DFT results

[DFT-LDA] AlTi (R-3m), (0001) facet, slab thickness = 9.1 Å (remark: doubtful: it includes the strain energy of another functional's geometry): surface energy = 0.86 J/m²
[HSE06 hybrid DFT] Ti2Ni2Ga (P4/mbm), (100) surface, 10.0 Å film: density of states within about 0.2 eV of the Fermi level = 0.645 states/eV per atom
[r2SCAN meta-GGA] InGaSe2 (Pmn21) (remark: doubtful: it includes the strain energy of another functional's geometry): formation energy = -0.58 eV per atom
[EAM (force field)] PtCoZr4 (I422), (100) facet, slab thickness = 13.0 Å: surface energy = 1.73 J/m²
[DFT (PBEsol)] Pt3Co (Pmmm), zinc incorporated on the platinum sublattice (ZnPt) (next to 4 Co and 8 Pt), with 16.7% zinc: density of states within about 0.4 eV of the Fermi level = 1.049 states/eV per atom, spin polarisation near the Fermi level = -40.07 %, net spin moment of the cell = 4.852 μB, largest spin moment on one atom = 1.868 μB
[v2-sregTM] GeSbTe3, phosphorus incorporated on the antimony sublattice (PSb) in a sheet, on 1 of 8 sublattice sites: density of states within about 0.4 eV of the Fermi level = 0.485 states/eV per atom
[HSE06 hybrid DFT] AgBi2O3F (P21/m), (010) surface, 5.3 Å film: calculated band gap = 3.15 eV
[HSE06 hybrid DFT] Cr2CoSSe3 (P1), neutral selenium vacancy (VSe) (site 3 of 3), 28-atom simulation cell: density of states within about 0.4 eV of the Fermi level = 0.081 states/eV per atom, spin polarisation near the Fermi level = -2.91 %, net spin moment of the cell = 1.999 μB, largest spin moment on one atom = 3.201 μB
[HSE06 hybrid DFT] W2TaHfSi2 (Fmm2), (110) facet, slab thickness = 6.5 Å: work function = 4.10 eV
[r2SCAN meta-GGA] InAl3As3Sb (Cm), (010) surface, 8.3 Å film: electron affinity = 4.01 eV
[r2SCAN meta-GGA] Fe2CuCo2Pt4 (C2/m): formation energy = -0.19 eV per atom
[OFR2] Zn2IrSr (R-3m), (11-20) facet, slab thickness = 10.7 Å (remark: doubtful: it includes the strain energy of another functional's geometry): surface energy = 1.17 J/m²
[DFT (PBEsol)] AlPt2CaSi (P4/nmm), (100) facet, slab thickness = 4.1 Å (remark: doubtful): density of states within about 0.2 eV of the Fermi level = 0.383 states/eV per atom
[r2SCAN+rVV10] AgNCO (P21/m), bromine incorporated on the carbon sublattice (BrC), on 1 of 8 sublattice sites: net spin moment of the cell = 1 μB, largest spin moment on one atom = 0.315 μB
[HSE12] CrHfP (Pnma): density of states within about 0.4 eV of the Fermi level = 0.220 states/eV per atom, spin polarisation near the Fermi level = -52.77 %, largest spin moment on one atom = 3.063 μB
[HISS] Bi2La3S (P-3m1), (11-20) facet, slab thickness = 8.9 Å (remark: doubtful: it includes the strain energy of another functional's geometry): surface energy = 0.88 J/m²